| Compound | Symmetry | Case | Theory | Remark | Result |
|---|---|---|---|---|---|
| ordered Sn₀.₄₃₇₅Ge₀.₄₃₇₅Si₀.₁₂₅ | No. 156 | neutral germanium vacancy (site 1 of 7), 48-atom cell | DFT (LDA) | - | theoretical energy gap between occupied and unoccupied states 0.000 eV |
| Ga3Al2N4P | Cm | Hg substituting for Al (site 1 of 2), 1 in 6 | DFT-PBEsol | - | theoretical energy gap between occupied and unoccupied states 0.000 eV |
| t-LaVO₄ | - | palladium at the vanadium position, 1 in 6 | hybrid DFT (HSE06) | - | theoretical energy gap between occupied and unoccupied states 2.112 eV; total magnetization of the cell 1 μ_B; highest spin magnetic moment among all atomic sites 0.323 μ_B |
| Cu2CdGeSSe3 | P1 | Hg substituting for Cd, 1 in 5 | DFT (LDA) | - | theoretical energy gap between occupied and unoccupied states 0.043 eV |
| MnS₂O₆F₂ | No. 147 | neutral fluorine vacancy, 33-atom cell | DD-r2SCANH | - | theoretical energy gap between occupied and unoccupied states 4.931 eV; total magnetization of the cell 14 μ_B; highest spin magnetic moment among all atomic sites 4.646 μ_B |
| CdNiC₂O₆ | No. 148 | neutral carbon vacancy, 40-atom cell | hybrid DFT (HSE06) | - | theoretical energy gap between occupied and unoccupied states 0.116 eV; total magnetization of the cell 10 μ_B; highest spin magnetic moment among all atomic sites 1.772 μ_B |
| ordered PtS₀.₇₅Se₁.₂₅ | - | bismuth at the platinum position (site 4 of 4) in a sheet, 12.5% Bi | vdW-DF2 | - | theoretical energy gap between occupied and unoccupied states 0.000 eV |
| CoC14N2H18O5 | Pm | P substituting for O (site 1 of 5), 1 in 5 | DSH | - | theoretical energy gap between occupied and unoccupied states 2.929 eV; total magnetization of the cell 2 μ_B; highest spin magnetic moment among all atomic sites 0.973 μ_B |
| stannite-type Cu₂ZnGeTe₄ | - | niobium at the zinc position, 1 in 5 | DFT (r2SCAN) | - | theoretical energy gap between occupied and unoccupied states 0.000 eV |
| Na₂SO₃ | No. 147 | fluorine at the oxygen position, 1 in 18 | DFT (r2SCAN) | - | theoretical energy gap between occupied and unoccupied states 1.529 eV |
| Ga₃Al₃PSb₅ | No. 25 | neutral antimony vacancy (site 3 of 5), 24-atom cell | hybrid DFT (HSE06) | - | theoretical energy gap between occupied and unoccupied states 0.000 eV |
| calcium ruthenium oxide (Ca₂Ru₃O₈) | No. 1 | nitrogen at the oxygen position (site 7 of 8), 1 in 16 | r2SCAN+rVV10 | - | theoretical energy gap between occupied and unoccupied states 0.199 eV |
| γ-Mg₂SiO₄ | - | arsenic at the silicon position, 1 in 8 | CAM-B3LYP | - | theoretical energy gap between occupied and unoccupied states 4.670 eV; total magnetization of the cell 1 μ_B; highest spin magnetic moment among all atomic sites 0.174 μ_B |
| Zn₃S₂Te | No. 186 | arsenic at the tellurium position, 1 in 6 | r2SCAN+D3(BJ)-ATM | - | theoretical energy gap between occupied and unoccupied states 0.000 eV |
| magnesium aluminum selenide (MgAl₂Se₄) | No. 82 | arsenic at the selenium position, 1 in 20 | DD-RSH-CAM | - | theoretical energy gap between occupied and unoccupied states 2.468 eV; total magnetization of the cell 1 μ_B; highest spin magnetic moment among all atomic sites 0.428 μ_B |
| AgIn3As2S2 | P-4m2 | Se substituting for As, 1 in 8 | DFT-PBEsol | - | theoretical energy gap between occupied and unoccupied states 0.000 eV |
| rock-salt SnTe | No. 225 | ruthenium at the tin position, 1 in 16 | DFT-PBEsol | - | theoretical energy gap between occupied and unoccupied states 0.000 eV |
| monoclinic WO₃ | No. 14 | gallium at the tungsten position (site 1 of 2), 1 in 8 | r2SCAN0 | - | theoretical energy gap between occupied and unoccupied states 2.784 eV; total magnetization of the cell 3 μ_B; highest spin magnetic moment among all atomic sites 0.841 μ_B |
| titanium palladium silicide (TiPdSi) | No. 62 | platinum at the palladium position, 1 in 8 | DFT (r2SCAN) | - | theoretical energy gap between occupied and unoccupied states 0.000 eV |
| Al₃NPAs | No. 1 | carbon at the nitrogen position (site 2 of 2), 1 in 4 | rev-vdW-DF2 | - | theoretical energy gap between occupied and unoccupied states 0.000 eV |
| In₂GaTeSe₂ | No. 156 | silicon at the gallium position (next to 1 In and 3 Se), 25% Si | DFT (LDA) | - | theoretical energy gap between occupied and unoccupied states 0.000 eV |
| indium gallium aluminum antimonide (In₂Ga₃Al₂Sb₇) | No. 44 | neutral interstitial aluminum, 28-atom cell | HSE12 | - | theoretical energy gap between occupied and unoccupied states 0.000 eV |
| In3N2P | P1 | - | vdW-DF3-opt2 | - | theoretical energy gap between occupied and unoccupied states 0.000 eV |
| Cu3N | Pm-3m | As substituting for Cu, 16.7% As | hybrid DFT (HSE06) | - | theoretical energy gap between occupied and unoccupied states 0.000 eV |
| Hf₂TiS₄Se₂ | - | neutral selenium on the sulfur site (next to 2 Hf and 1 Ti) in a sheet, 27-atom cell | DFT-PBEsol | - | theoretical energy gap between occupied and unoccupied states 0.137 eV; theoretical widest gap in the density of states around EF 0.302 eV |
| Ta3Nb5P8 | P1 | neutral Nb vacancy (site 1 of 3), 32-atom cell | r2SCAN+D3(BJ)-ATM | - | theoretical energy gap between occupied and unoccupied states 0.000 eV |
| Sr4Te3 | R-3m | neutral Sr vacancy (6-fold site), 28-atom cell | DFT (r2SCAN) | doubtful: the moment doesn't fit the electron count, so bands are partly filled on this k-mesh | theoretical energy gap between occupied and unoccupied states 0.000 eV |
| In₆GaP₆Sb | No. 8 | - | DFT (r2SCAN) | - | theoretical energy gap between occupied and unoccupied states 0.000 eV |
| In3Ga4P3As4 | Cm | Se substituting for P (site 2 of 3), 1 in 9 | DFT-PBEsol | - | theoretical energy gap between occupied and unoccupied states 0.000 eV |
| indium gallium phosphide (InGa₅P₆) | No. 115 | neutral gallium on the phosphorus site (site 2 of 3), 24-atom cell | WC | - | theoretical energy gap between occupied and unoccupied states 0.000 eV |
| In₇As₅Sb₂ | No. 8 | germanium at the arsenic position (site 1 of 5), 1 in 15 | hybrid DFT (HSE06) | doubtful: the cell isn't fully relaxed | theoretical energy gap between occupied and unoccupied states 0.000 eV |
| ordered Sc₀.₇₅Ga₀.₂₅N | No. 65 | silicon at the nitrogen position (next to 2 Ga and 4 Sc), 6.25% Si | DFT (r2SCAN) | - | theoretical energy gap between occupied and unoccupied states 0.000 eV |